Computed values

* Ga3Al5P8 in R3m, neutral vacant Ga site (Va_Ga) (site 1 of 3), pure-element reservoirs, 48-atom supercell: MACE-MPA-0 (machine-learned potential) ΔEf 3.15 eV
* Cs2BaSn2Te4 in C2/m, neutral H interstitial, 27-atom cell, from the pure elements: AM05 (remark: doubtful: it includes the strain energy of another functional's geometry) ΔEf 0.99 eV
* BaCaMgAu2 in I-4m2, neutral vacant Ca site (Va_Ca), pure-element reservoirs, 25-atom supercell: DFT-PBEsol ΔEf 1.22 eV
* Pd2Ge in I4/mmm, neutral vacant Ge site (Va_Ge), Pd-rich environment, 24 atoms per supercell: PET-MAD-S 1.6 (machine-learned potential) (remark: doubtful: it relaxed to a cell whose proportions differ from the given one's by over 8%) ΔEf 0.28 eV
* Cs2SbSnH in P-1, neutral vacant Cs site (Va_Cs) (15-fold site), pure-element reservoirs, 30-atom supercell: MACE-MPA-0+D3(BJ) (machine-learned potential) ΔEf 1.53 eV
* Ag4BiSb in F-43m, neutral N interstitial (N_i), pure-element reservoirs, 24-atom supercell: DFT-PBEsol ΔEf 2.29 eV
* Mg5PtZn4 in P4/mmm, neutral vacant Zn site (Va_Zn) (8-fold site), pure-element reservoirs, 40-atom supercell: OFR2 (remark: doubtful: it includes the strain energy of another functional's geometry) ΔEf 0.37 eV
* TiNbW2Al12 in Pmmm, neutral Nb-on-W antisite (Nb_W), pure-element reservoirs, 32-atom supercell: DFT-PBEsol ΔEf -1.24 eV
* YScN2 in Pmm2, neutral vacant Sc site (Va_Sc) (site 2 of 4), pure-element reservoirs, 32-atom supercell: r²SCAN+D3(BJ)-ATM ΔEf 9.87 eV
* InSbCl6 in P312, neutral O interstitial (O_i), pure-element reservoirs, 24-atom supercell: rVV10 ΔEf 0.38 eV
* SrRh2Ga2 in I4/mmm, neutral vacant Sr site (Va_Sr), pure-element reservoirs, 25-atom supercell: PET-OMat-S (machine-learned potential) ΔEf 3.51 eV
* Rh7In in Fm-3m, neutral vacant In site (Va_In), In-rich environment, 32 atoms per supercell: r²SCAN+rVV10 ΔEf 2.69 eV